hexagonal Hf₇B₁₀N₂ (P-6m2)
functional: r2SCAN
ΔEf: -1.24 eV per atom

orthorhombic BaCeO₅ (Pmmm)
functional: HSE06
computed energy gap: 2.39 eV

trigonal GaIn₃Pd₄ (P3₁), (10-11) surface plane, slab: large
functional: r2SCAN
E_ads(C) from r2SCAN: 3.90 eV
DFT-r2SCAN CH₃ adsorption energy: 0.77 eV
r2SCAN adsorption energy of C relative to that of CH₃: 3.13 eV

monoclinic Ga₂Ge₂O₇ (C2/c), H interstitial (Hᵢ)
functional: the study of a defect in DD-RSH-CAM (with r2SCAN's lattice and size correction)
donor ionisation energy EC − ED calculated with DD-RSH-CAM: 0.87 eV
DD-RSH-CAM acceptor transition level of the defect relative to the valence band maximum: 6.17 eV
depth of the deepest CTL from the closest band edge (DD-RSH-CAM functional): 0.87 eV
H⁺ interstitial formation energy for EF at the top of the valence band (DD-RSH-CAM, chemical potential set by H₂ gas): -4.33 eV